Relaxed structures from a DFT study of these cases:
- an O vacancy with 2 N in place of 2 O beside it near the interface of amorphous HfO2 on amorphous InGaZn4O7
- an O vacancy near the interface of amorphous HfO2 on amorphous InGaZn4O7

They can include metastable forms and reference structures, such as a clean host or a free molecule. Learned potentials proposed many of the starting structures, and made any amorphous part.

A periodic cell (Ga11Hf40In11N2O154Zn44, charge +5, net moment 3 μB), relaxed in HSE06:
262
Lattice="11 0 0 0 11 0 0 0 26.5684" pbc="T T T"
O 4.334 8.579 0.099
O 2.93 6.387 0.53
O 10.905 7.13 0.547
In 1.432 2.528 0.928
O 9.644 9.5 0.907
O 6.659 8.983 0.987
Zn 7.259 7.129 1.103
Zn 0.086 10.787 1.09
O 6.101 5.566 1.312
Zn 2.781 8.311 1.332
O 1.824 9.948 1.305
O 1.158 4.492 1.422
Zn 5.83 1.815 1.522
In 7.908 10.487 1.616
O 5.101 10.997 1.577
Zn 4.3 5.907 1.915
O 10.793 1.56 2.026
Zn 3.234 0.014 2.149
Zn 10.07 7.833 2.185
O 7.712 1.396 2.323
O 2.553 1.803 2.509
Zn 5.437 9.133 2.577
O 5.291 3.267 2.654
O 8.809 4.059 2.659
Zn 6.842 4.376 2.693
Ga 9.216 2.305 2.772
O 8.336 7.149 2.781
O 4.14 7.745 2.759
Zn 1.357 5.093 3.212
O 3.332 5.369 3.593
O 6.988 9.885 3.634
O 10.985 6.395 3.655
Zn 0.88 1.74 3.756
In 3.626 3.152 3.786
O 10.16 9.07 3.921
O 3.926 10.388 3.961
In 8.974 5.58 4.126
Zn 5.694 0.129 4.439
O 1.61 3.446 4.427
Ga 3.627 7.034 4.432
Zn 8.089 8.486 4.37
O 9.847 1.738 4.49
O 7.033 4.743 4.648
O 2.1 8.183 4.604
Ga 0.292 7.838 4.745
Zn 9.981 10.816 4.734
O 4.902 1.913 5.033
O 1.192 0.169 5.074
Ga 2.645 9.901 5.118
Zn 6.251 3.212 5.377
O 4.981 7.253 5.626
O 8.195 7.05 5.664
O 9.912 4.756 5.868
Zn 0.885 4.456 5.958
Zn 9.447 2.857 6.101
Zn 6.425 5.991 6.089
O 8.888 10.327 6.257
O 5.928 10.723 6.45
O 2.176 5.776 6.507
O 10.952 7.745 6.54
Ga 1.106 1.133 6.671
Zn 5.294 8.843 6.682
Zn 4.602 1.21 6.812
O 7.681 2.175 6.777
O 3.234 9.379 6.805
O 5.274 4.241 6.875
O 0.302 2.725 6.959
Ga 7.59 0.288 7.07
In 9.333 6.335 7.295
O 2.786 1.001 7.396
Zn 1.738 7.371 7.426
Zn 10.084 9.32 7.383
Zn 3.606 4.962 7.494
O 0.31 10.85 7.784
O 7.466 5.357 7.976
In 6.614 3.369 8.275
O 6.287 8.138 8.254
Ga 2.538 10.227 8.347
O 5.147 1.829 8.624
Zn 0.569 3.714 8.733
O 10.525 5.356 8.739
O 9.472 8.099 8.826
O 2.535 3.89 8.944
O 1.72 8.587 8.909
O 7.594 10.895 8.927
O 4.051 6.373 8.958
Zn 3.179 2.079 9.207
Zn 4.498 8.204 9.296
Zn 5.721 0.193 9.528
Ga 0.17 0.624 9.482
In 6.252 6.117 9.493
O 4.146 10.053 9.485
In 7.701 8.846 9.69
O 1.968 0.427 9.769
O 10.707 2.318 9.791
O 7.489 2.845 10.1
In 0.187 8.702 10.315
O 5.317 4.398 10.438
Ga 9.882 5.809 10.36
O 10.093 10.521 10.448
Zn 8.194 1.104 10.527
In 3.34 5.176 10.522
O 5.873 7.784 10.733
O 8.057 6.071 10.83
Zn 5.549 2.496 11.075
O 3.711 1.747 11.205
Zn 7.994 4.168 11.336
O 10.868 6.983 11.337
O 6.397 0.647 11.365
In 3.271 10.679 11.352
O 9.924 4.364 11.623
Zn 10.66 2.552 11.678
O 8.243 8.907 11.677
O 1.57 9.558 11.795
O 1.932 4.508 11.872
O 3.658 6.671 12.226
Zn 2.384 2.622 12.256
Zn 9.259 10.395 12.278
Ga 5.149 7.761 12.394
N 9.029 1.451 12.523
Zn 8.245 7.208 12.568
O 4.546 9.501 12.626
Zn 2.217 8.013 12.688
Zn 0.124 5.46 12.811
O 0.812 1.644 13.041
O 6.795 3.995 13.136
Zn 6.126 10.805 13.098
N 5.931 3.096 13.242
Zn 2.754 5.286 13.556
O 6.357 7.114 13.667
O 1.294 6.742 13.815
O 10.262 9.768 13.824
Zn 1.018 10.727 13.785
O 2.819 3.205 14.048
O 9.475 6.413 13.962
O 4.634 0.774 14.079
Ga 9.365 2.515 14.079
O 10.75 3.939 14.279
Zn 10.736 7.911 14.342
O 2.199 9.218 14.41
O 7.238 9.786 14.39
Zn 6.128 5.396 14.546
Zn 3.959 10.081 14.631
Hf 4.403 2.438 15.176
Hf 1.132 2.612 15.189
O 10.103 1.366 15.342
O 3.268 5.889 15.315
O 8.476 3.448 15.392
Hf 9.012 10.37 15.382
O 1.728 0.726 15.531
Hf 9.495 5.219 15.64
Hf 6.726 8.137 15.617
O 4.524 8.5 15.619
O 5.305 4.231 15.832
O 7.592 5.94 15.784
Hf 2.447 7.69 15.776
O 8.701 8.459 16.116
O 0.498 7.539 16.174
O 7.859 0.726 16.397
O 2.706 3.252 16.444
O 10.593 10.015 16.581
O 5.071 1.477 16.702
O 10.988 3.374 16.896
Hf 9.096 2.178 17.128
Hf 3.623 4.958 17.08
O 5.705 6.89 17.071
O 6.316 9.468 17.125
O 2.677 9.295 17.273
Hf 1.389 10.787 17.328
O 9.79 6.096 17.482
Hf 6.721 5.233 17.563
Hf 10.256 8.195 17.637
O 3.104 6.821 17.734
Hf 6.239 0.426 17.778
O 8.314 3.936 17.908
Hf 4.604 8.476 17.888
O 2.225 1.282 18.289
O 10.494 1.283 18.315
O 5.09 4.47 18.453
Hf 1.056 2.774 18.625
O 8.714 9.011 18.828
O 0.261 9.725 18.847
O 4.755 10.345 18.766
O 7.925 1.083 18.865
O 2.534 4.279 18.887
O 7.54 6.266 19.031
O 5.465 1.804 19.416
Hf 9.306 5.24 19.355
O 0.463 7.253 19.362
O 5.588 7.952 19.748
Hf 9.53 10.832 19.694
O 0.145 4.484 19.936
Hf 4.314 3.429 20.071
Hf 1.759 5.858 20.119
Hf 7.672 8.001 20.275
Hf 4.416 0.18 20.503
O 0.819 2.092 20.528
O 8.712 3.688 20.499
Hf 1.146 8.948 20.502
O 2.483 10.491 20.539
Hf 7.255 2.14 20.721
O 2.762 7.643 20.691
O 9.082 6.613 20.921
O 9.11 1.277 21.086
O 5.935 3.739 21.136
O 3.457 1.862 21.179
O 3.398 4.958 21.193
O 8.658 9.628 21.196
O 0.033 10.571 21.176
O 6.322 0.419 21.32
Hf 10.293 2.884 21.581
Hf 4.692 7.649 21.608
Hf 1.683 0.83 21.933
O 4.592 9.685 21.933
O 0.015 8.196 22.135
O 1.189 5.959 22.168
O 6.731 8.299 22.157
O 5.749 6.125 22.479
O 7.403 2.538 22.78
Hf 9.931 6.341 22.762
O 1.425 3.198 22.87
Hf 9.879 10.055 22.858
Hf 6.345 10.234 22.928
O 10.851 1.222 22.985
O 10.099 4.311 22.951
Hf 6.34 4.292 23.125
Hf 2.686 4.635 23.065
O 1.778 9.797 23.069
O 3.584 7.398 23.318
O 8.087 5.595 23.526
Hf 1.586 7.764 23.46
O 8.174 10.889 23.612
O 4.426 3.614 23.661
O 8.94 8.144 23.67
O 2.338 1.086 23.895
Hf 7.032 7.253 24.076
O 5.617 0.677 24.248
O 10.979 6.821 24.545
Hf 0.488 2.396 24.615
O 5.913 8.94 24.567
Hf 7.639 1.571 24.723
O 2.355 5.775 24.697
Zn 9.098 4.168 24.788
O 10.753 9.753 24.754
Hf 3.989 1.991 24.959
O 9.477 2.14 25.015
O 7.165 3.638 25.034
O 5.587 6.054 25.097
Hf 1.847 10.436 25.089
O 2.124 8.415 25.297
Hf 3.908 7.144 25.398
O 2.329 3.023 25.647
O 10.923 4.17 25.578
Hf 9.839 8.191 25.696
O 3.626 0.118 25.851
O 8.094 7.24 25.892
O 0.779 0.927 26.097
Hf 5.464 10.205 26.201
O 7.217 0.375 26.323
Zn 5.923 4.434 26.315
Hf 1.038 5.659 26.34
O 5.115 2.636 26.43

A periodic cell (Ga11Hf40In11N2O154Zn44, charge +5, net moment 1 μB), relaxed in HSE06:
262
Lattice="11 0 0 0 11 0 0 0 26.5684" pbc="T T T"
O 4.335 8.579 0.098
O 2.93 6.386 0.53
O 10.905 7.13 0.547
In 1.431 2.528 0.928
O 9.644 9.5 0.908
O 6.659 8.983 0.987
Zn 7.259 7.129 1.103
Zn 0.085 10.787 1.09
O 6.101 5.566 1.312
Zn 2.781 8.312 1.331
O 1.825 9.949 1.299
O 1.157 4.492 1.422
Zn 5.83 1.815 1.521
In 7.908 10.486 1.617
O 5.101 10.997 1.577
Zn 4.3 5.906 1.915
O 10.793 1.56 2.026
Zn 3.234 0.014 2.147
Zn 10.069 7.833 2.186
O 7.711 1.395 2.324
O 2.552 1.803 2.509
Zn 5.436 9.133 2.576
O 5.288 3.268 2.651
O 8.808 4.059 2.659
Zn 6.841 4.375 2.694
Ga 9.215 2.305 2.773
O 8.335 7.149 2.781
O 4.139 7.745 2.758
Zn 1.356 5.094 3.212
O 3.331 5.369 3.593
O 6.987 9.885 3.633
O 10.985 6.395 3.656
Zn 0.879 1.74 3.756
In 3.626 3.152 3.786
O 10.159 9.07 3.921
O 3.925 10.389 3.96
In 8.973 5.58 4.126
Zn 5.693 0.129 4.438
O 1.61 3.446 4.427
Ga 3.626 7.034 4.431
Zn 8.088 8.485 4.369
O 9.847 1.738 4.49
O 7.031 4.742 4.648
O 2.1 8.184 4.604
Ga 0.292 7.837 4.745
Zn 9.981 10.815 4.734
O 4.902 1.913 5.032
O 1.192 0.17 5.074
Ga 2.644 9.902 5.117
Zn 6.252 3.211 5.38
O 4.98 7.254 5.625
O 8.194 7.05 5.664
O 9.911 4.756 5.868
Zn 0.884 4.455 5.958
Zn 9.446 2.857 6.101
Zn 6.424 5.991 6.089
O 8.889 10.328 6.258
O 5.929 10.723 6.449
O 2.175 5.775 6.508
O 10.951 7.744 6.54
Ga 1.106 1.133 6.67
Zn 5.294 8.843 6.682
Zn 4.601 1.209 6.811
O 7.679 2.175 6.778
O 3.235 9.382 6.804
O 5.274 4.241 6.876
O 0.301 2.724 6.959
Ga 7.59 0.288 7.07
In 9.332 6.334 7.295
O 2.786 1.003 7.396
Zn 1.735 7.367 7.429
Zn 10.084 9.319 7.384
Zn 3.605 4.961 7.495
O 0.313 10.848 7.784
O 7.466 5.356 7.977
In 6.612 3.37 8.278
O 6.286 8.138 8.254
Ga 2.536 10.227 8.346
O 5.147 1.828 8.624
Zn 0.569 3.713 8.733
O 10.526 5.356 8.739
O 9.471 8.099 8.826
O 2.535 3.89 8.945
O 1.72 8.586 8.908
O 7.594 10.895 8.927
O 4.05 6.373 8.958
Zn 3.179 2.078 9.207
Zn 4.496 8.204 9.296
Zn 5.72 0.192 9.528
Ga 0.17 0.623 9.482
In 6.252 6.118 9.493
O 4.145 10.053 9.485
In 7.701 8.845 9.691
O 1.968 0.427 9.769
O 10.707 2.318 9.79
O 7.489 2.845 10.102
In 0.187 8.701 10.315
O 5.317 4.396 10.435
Ga 9.882 5.808 10.359
O 10.093 10.52 10.447
Zn 8.194 1.103 10.527
In 3.34 5.176 10.522
O 5.872 7.785 10.732
O 8.057 6.072 10.83
Zn 5.549 2.495 11.076
O 3.711 1.747 11.206
Zn 7.992 4.17 11.337
O 10.868 6.982 11.337
O 6.397 0.646 11.365
In 3.27 10.679 11.352
O 9.922 4.363 11.623
Zn 10.658 2.551 11.678
O 8.243 8.908 11.677
O 1.57 9.557 11.794
O 1.932 4.508 11.872
O 3.658 6.671 12.225
Zn 2.383 2.622 12.256
Zn 9.261 10.394 12.278
Ga 5.149 7.762 12.394
N 9.03 1.45 12.522
Zn 8.246 7.208 12.569
O 4.546 9.501 12.626
Zn 2.217 8.013 12.688
Zn 0.124 5.46 12.811
O 0.812 1.644 13.04
O 6.79 4.003 13.135
Zn 6.127 10.805 13.098
N 5.933 3.097 13.242
Zn 2.754 5.286 13.556
O 6.357 7.116 13.667
O 1.295 6.742 13.815
O 10.263 9.768 13.824
Zn 1.018 10.727 13.785
O 2.819 3.204 14.048
O 9.475 6.413 13.962
O 4.636 0.775 14.08
Ga 9.365 2.514 14.078
O 10.75 3.939 14.279
Zn 10.736 7.911 14.342
O 2.2 9.218 14.41
O 7.239 9.786 14.39
Zn 6.125 5.399 14.548
Zn 3.959 10.081 14.631
Hf 4.404 2.438 15.177
Hf 1.132 2.612 15.189
O 10.104 1.366 15.342
O 3.269 5.889 15.314
O 8.476 3.447 15.391
Hf 9.013 10.37 15.382
O 1.728 0.726 15.531
Hf 9.494 5.218 15.639
Hf 6.726 8.138 15.617
O 4.524 8.501 15.619
O 5.305 4.231 15.833
O 7.591 5.94 15.783
Hf 2.448 7.69 15.776
O 8.701 8.459 16.117
O 0.499 7.541 16.174
O 7.859 0.726 16.397
O 2.706 3.253 16.444
O 10.593 10.015 16.582
O 5.071 1.478 16.703
O 10.988 3.374 16.896
Hf 9.096 2.178 17.128
Hf 3.623 4.958 17.08
O 5.706 6.89 17.071
O 6.316 9.468 17.125
O 2.678 9.295 17.273
Hf 1.389 10.787 17.328
O 9.791 6.096 17.481
Hf 6.721 5.233 17.563
Hf 10.256 8.195 17.637
O 3.105 6.821 17.733
Hf 6.239 0.427 17.778
O 8.314 3.937 17.906
Hf 4.604 8.477 17.888
O 2.225 1.282 18.289
O 10.494 1.283 18.316
O 5.09 4.47 18.453
Hf 1.056 2.773 18.625
O 8.715 9.011 18.828
O 0.262 9.725 18.848
O 4.755 10.346 18.766
O 7.926 1.083 18.864
O 2.534 4.279 18.887
O 7.54 6.266 19.031
O 5.465 1.804 19.416
Hf 9.306 5.24 19.355
O 0.463 7.252 19.362
O 5.588 7.953 19.748
Hf 9.53 10.833 19.695
O 0.145 4.484 19.936
Hf 4.314 3.429 20.071
Hf 1.759 5.858 20.12
Hf 7.672 8.002 20.276
Hf 4.417 0.18 20.504
O 0.819 2.092 20.528
O 8.712 3.689 20.498
Hf 1.146 8.948 20.502
O 2.484 10.491 20.54
Hf 7.256 2.14 20.721
O 2.762 7.643 20.691
O 9.083 6.613 20.921
O 9.11 1.277 21.086
O 5.936 3.74 21.136
O 3.457 1.862 21.18
O 3.398 4.957 21.194
O 8.658 9.628 21.197
O 0.033 10.571 21.176
O 6.323 0.419 21.319
Hf 10.294 2.884 21.58
Hf 4.693 7.65 21.608
Hf 1.684 0.83 21.934
O 4.593 9.685 21.933
O 0.015 8.196 22.135
O 1.189 5.959 22.169
O 6.732 8.298 22.157
O 5.749 6.125 22.48
O 7.403 2.538 22.78
Hf 9.931 6.341 22.762
O 1.425 3.197 22.87
Hf 9.88 10.055 22.858
Hf 6.347 10.234 22.928
O 10.851 1.222 22.985
O 10.099 4.312 22.951
Hf 6.34 4.292 23.125
Hf 2.686 4.634 23.065
O 1.778 9.797 23.07
O 3.585 7.399 23.319
O 8.087 5.596 23.525
Hf 1.587 7.764 23.46
O 8.175 10.89 23.612
O 4.427 3.614 23.661
O 8.941 8.144 23.67
O 2.337 1.086 23.897
Hf 7.032 7.253 24.076
O 5.617 0.677 24.248
O 10.979 6.821 24.545
Hf 0.488 2.395 24.615
O 5.915 8.941 24.566
Hf 7.639 1.571 24.723
O 2.355 5.775 24.697
Zn 9.099 4.168 24.787
O 10.753 9.754 24.755
Hf 3.989 1.99 24.959
O 9.478 2.14 25.015
O 7.166 3.639 25.033
O 5.587 6.054 25.097
Hf 1.847 10.435 25.091
O 2.124 8.414 25.298
Hf 3.908 7.143 25.398
O 2.33 3.023 25.647
O 10.924 4.17 25.578
Hf 9.839 8.191 25.696
O 3.627 0.118 25.851
O 8.095 7.24 25.893
O 0.779 0.927 26.097
Hf 5.465 10.205 26.2
O 7.218 0.375 26.324
Zn 5.924 4.434 26.315
Hf 1.038 5.66 26.34
O 5.117 2.635 26.429

A periodic cell (Ga11Hf40In11N2O154Zn44, charge +5, net moment 1 μB), relaxed in HSE06:
262
Lattice="11 0 0 0 11 0 0 0 26.5684" pbc="T T T"
O 4.37 8.572 0.095
O 2.941 6.396 0.541
O 10.911 7.127 0.547
In 1.446 2.53 0.91
O 9.672 9.504 0.904
O 6.686 8.988 0.994
Zn 7.276 7.125 1.097
Zn 0.115 10.792 1.093
O 6.12 5.559 1.286
Zn 2.816 8.32 1.347
O 1.86 9.959 1.289
O 1.171 4.49 1.427
Zn 5.827 1.822 1.526
In 7.934 10.498 1.602
O 5.114 10.997 1.562
Zn 4.324 5.902 1.921
O 10.805 1.565 2.029
Zn 3.255 0.028 2.164
Zn 10.076 7.825 2.195
O 7.726 1.408 2.284
O 2.556 1.815 2.509
O 5.273 3.294 2.62
Zn 5.462 9.141 2.584
O 8.811 4.066 2.678
Zn 6.843 4.381 2.698
Ga 9.223 2.312 2.777
O 8.336 7.149 2.784
O 4.168 7.75 2.77
Zn 1.354 5.09 3.231
O 3.336 5.377 3.588
O 10.98 6.399 3.662
O 6.992 9.902 3.654
Zn 0.882 1.75 3.766
In 3.633 3.166 3.79
O 10.146 9.071 3.939
O 3.916 10.419 3.991
In 8.973 5.586 4.153
Ga 3.623 7.037 4.444
Zn 8.088 8.483 4.371
Zn 5.697 0.119 4.49
O 9.833 1.753 4.501
O 1.615 3.447 4.455
O 7.022 4.766 4.65
O 2.089 8.196 4.568
Ga 0.282 7.837 4.765
Zn 9.974 10.822 4.753
O 4.936 1.933 5.017
O 1.15 0.173 5.094
Ga 2.614 9.912 5.119
Zn 6.277 3.234 5.422
O 4.981 7.286 5.639
O 8.209 7.062 5.682
O 9.919 4.774 5.901
Zn 0.892 4.451 6.009
Zn 9.44 2.877 6.124
Zn 6.423 6.013 6.106
O 8.91 10.372 6.308
O 2.204 5.798 6.443
O 5.923 10.754 6.529
O 10.982 7.76 6.569
Ga 1.06 1.127 6.708
Zn 5.275 8.858 6.726
Zn 4.571 1.294 6.794
O 7.665 2.223 6.818
O 3.152 9.327 6.806
O 5.256 4.262 6.874
O 0.266 2.721 7.024
Ga 7.616 0.339 7.114
In 9.338 6.348 7.343
Zn 1.858 7.441 7.346
O 2.769 0.993 7.354
Zn 10.098 9.327 7.423
Zn 3.581 4.97 7.504
O 0.326 10.842 7.86
O 7.436 5.402 7.992
In 6.57 3.434 8.33
O 6.271 8.167 8.314
Ga 2.5 10.241 8.354
O 5.077 1.895 8.616
O 10.43 5.288 8.825
O 9.449 8.087 8.834
Zn 0.481 3.65 8.855
O 3.952 6.428 8.922
O 1.784 8.545 8.936
O 2.464 3.919 8.954
O 7.62 10.955 8.983
Zn 3.09 2.096 9.201
Zn 5.694 0.187 9.296
Zn 4.425 8.206 9.347
O 4.136 10.054 9.402
In 6.237 6.202 9.512
Ga 0.196 0.59 9.604
In 7.725 8.908 9.688
O 2.016 0.433 9.772
O 10.752 2.266 10.017
O 7.322 2.897 10.207
O 5.24 4.511 10.328
In 0.317 8.588 10.341
In 3.272 5.237 10.505
Ga 9.786 5.706 10.451
O 10.235 10.331 10.499
O 5.796 7.843 10.802
Zn 7.771 1.157 10.851
O 7.987 6.087 10.9
Zn 5.372 2.623 11.017
O 3.587 1.857 11.227
O 5.949 0.384 11.269
In 3.567 10.76 11.335
O 10.769 6.953 11.392
Zn 7.842 4.184 11.558
O 9.817 4.324 11.762
O 8.052 9.032 11.76
O 1.779 9.681 11.814
Zn 10.274 2.396 11.907
O 1.908 4.596 11.926
Zn 2.206 2.684 12.231
O 3.651 6.682 12.247
Zn 9.399 10.422 12.244
Ga 5.161 7.682 12.5
N 8.718 1.262 12.59
Zn 8.216 7.218 12.596
Zn 2.393 8.165 12.74
Zn 6.582 10.183 12.682
Zn 0.165 5.489 12.81
O 4.652 9.51 12.873
N 5.739 2.969 12.967
O 0.766 1.658 13.116
O 6.798 3.804 13.233
Zn 2.726 5.3 13.61
Zn 1.125 10.705 13.572
O 6.363 6.963 13.722
O 1.419 6.94 13.823
O 10.35 9.712 13.807
O 5.522 2.167 13.953
O 9.44 6.458 13.985
O 2.792 3.128 14.076
Ga 8.482 1.979 14.274
Zn 10.765 7.857 14.341
O 7.319 9.572 14.405
O 0.135 4.394 14.492
O 2.352 9.411 14.495
Zn 6.215 5.086 14.594
Zn 4.194 10.109 14.855
Hf 0.872 2.608 15.069
O 10.105 1.355 15.283
O 3.314 5.901 15.331
Hf 9.094 10.241 15.328
O 8.575 3.435 15.37
Hf 3.976 2.39 15.469
O 2.01 0.96 15.617
Hf 9.591 5.186 15.618
Hf 6.808 7.942 15.633
Hf 2.489 7.735 15.723
O 4.632 8.418 15.686
O 7.569 5.841 15.824
O 4.851 0.639 16.015
O 7.806 0.866 15.998
O 5.17 4.037 15.997
O 8.801 8.364 16.126
O 0.571 7.516 16.185
O 2.531 3.376 16.6
O 10.65 10.01 16.563
O 10.883 3.332 16.922
Hf 9.134 2.134 17.125
Hf 3.61 5.042 17.141
O 5.706 6.798 17.12
O 6.479 9.393 17.135
O 2.736 9.32 17.243
Hf 1.467 10.815 17.269
Hf 6.21 0.308 17.516
O 9.833 6.038 17.488
Hf 6.729 5.152 17.619
Hf 10.345 8.136 17.643
O 3.116 6.892 17.748
Hf 4.635 8.414 17.879
O 8.289 3.834 17.963
O 10.573 1.226 18.272
O 2.316 1.267 18.315
O 5.06 4.525 18.532
O 7.95 0.923 18.596
Hf 1.119 2.775 18.552
O 4.804 10.339 18.642
O 8.798 8.932 18.816
O 0.342 9.691 18.813
O 2.542 4.303 18.956
O 7.563 6.229 19.035
O 5.465 1.806 19.206
Hf 9.329 5.214 19.357
O 0.497 7.214 19.375
Hf 9.588 10.769 19.613
O 5.619 7.945 19.738
O 0.148 4.449 19.961
Hf 4.306 3.414 20.077
Hf 1.759 5.825 20.194
Hf 7.711 7.979 20.267
Hf 4.447 0.159 20.397
O 0.88 2.09 20.483
O 8.707 3.702 20.519
Hf 1.189 8.93 20.487
O 2.526 10.466 20.505
Hf 7.282 2.117 20.615
O 2.788 7.612 20.71
O 9.134 1.283 20.897
O 9.113 6.593 20.922
O 5.957 3.677 21.093
O 0.058 10.546 21.141
O 6.334 0.429 21.227
O 3.522 1.812 21.157
O 3.436 4.941 21.234
O 8.68 9.622 21.156
Hf 10.324 2.868 21.526
Hf 4.726 7.625 21.6
Hf 1.717 0.818 21.893
O 4.631 9.679 21.858
O 0.047 8.171 22.12
O 6.758 8.289 22.144
O 1.212 5.933 22.208
O 5.802 6.096 22.454
O 7.46 2.5 22.696
O 1.482 3.185 22.848
Hf 9.965 6.315 22.765
Hf 9.909 10.011 22.826
O 10.863 1.231 22.916
O 10.136 4.276 22.93
Hf 6.356 10.243 22.873
O 1.802 9.782 23.043
Hf 6.403 4.251 23.071
Hf 2.737 4.612 23.105
O 3.627 7.391 23.319
O 8.127 5.58 23.53
Hf 1.621 7.754 23.455
O 8.201 10.877 23.544
O 4.486 3.597 23.643
O 8.972 8.131 23.649
O 2.345 1.074 23.871
Hf 7.056 7.248 24.062
O 5.649 0.689 24.188
O 0.005 6.819 24.546
O 5.954 8.96 24.532
Hf 0.516 2.388 24.575
Hf 7.675 1.542 24.674
O 2.382 5.776 24.713
O 10.774 9.753 24.733
Zn 9.131 4.142 24.768
Hf 4.024 1.974 24.937
O 9.509 2.123 24.981
O 7.183 3.605 24.978
O 5.614 6.069 25.096
Hf 1.87 10.434 25.074
O 2.152 8.416 25.287
Hf 3.929 7.134 25.408
O 2.362 3.016 25.613
O 10.958 4.156 25.565
Hf 9.861 8.195 25.691
O 3.666 0.1 25.808
O 8.112 7.256 25.881
O 0.806 0.93 26.082
Hf 5.499 10.19 26.188
O 7.256 0.347 26.274
Zn 5.953 4.423 26.282
Hf 1.053 5.66 26.349
O 5.145 2.621 26.406
